- YRh₂Sn [P4/mmm], neutral yttrium antisite on the tin site (YSn), 32-atom host supercell: r2SCAN average outward breathing displacement of the defect's nearest neighbours 0.060 Å, maximum host-atom displacement 0.173 Å
- CaAg₂GeS₄ [I222]: HSE06 strong-absorption onset (α = 10 μm⁻¹) 3.670 eV, optical reflectivity at a wavelength of 589 nm 17.97 %, real refractive index (589 nm) 2.472, 589 nm extinction coefficient 0.006, real refractive index (193 nm) 2.492, 193 nm extinction coefficient 1.406